{"compound": "LaLu(BO3)2", "space_group": "Pmc21", "method": "r²SCAN+U ΔSCF, scaled to measurement", "estimated energy of the first Ce³⁺ 4f–5d absorption band [eV]": 4.19}
{"compound": "Fe4Co3Ir", "space_group": "Im-3m", "method": "DFT (r2SCAN)", "formation energy from the elements [eV per atom]": -0.20}
{"compound": "CuTe2I", "space_group": "P21/c", "method": "r²SCAN+D4", "B0 [GPa]": 19}
{"compound": "Cs2LiScAs2", "space_group": "P-4m2", "method": "r²SCAN+rVV10", "volume [A^3/atom]": 29.9}
{"compound": "monoclinic CePO4", "method": "r²SCAN+U", "formation energy from the elements [eV per atom]": -3.37, "experimental value": "formation enthalpy = -1942.6 kJ/mol (monazite, 298 K)"}
{"compound": "La3Ni", "space_group": "Cmcm", "system": "spin-restricted", "method": "DFT (r2SCAN)", "formation energy from the elements [eV per atom]": -0.14, "experimental value": "La3Ni (Pnma): formation enthalpy = -52.1 kJ/mol"}
{"compound": "CaCdBe(SO4)F4", "space_group": "I-4m2", "method": "r²SCAN+U, scaled to measurement", "r²SCAN+U emission energy Eem of Mn²⁺ [eV]": 2.65}
{"compound": "RbBO2", "space_group": "R-3c", "system": "(12-32) surface", "method": "DFT (r2SCAN)", "surface energy σ [J m-2]": 0.37}